Simulation summary

| Formula | Space group | Case | Theory | Computed minimum direct band gap [eV] |
|---|---|---|---|---|
| CaSb4 | P21/c | - | HSE | 1.086 |
| Cu₆S₄Se₃TeV₂ | Cm, no. 8 | -0.5% biaxial strain parallel to (001) | r2SCAN0 | 2.655 |